Simulation summary

ReWMoO9 [P2/m] was studied in LAK (remark: doubtful: it includes the strain energy of another functional's geometry), where its energy of mixing from W2MoO9 and Re2MoO9 in the Cmmm structure equals -6.146 meV/atom.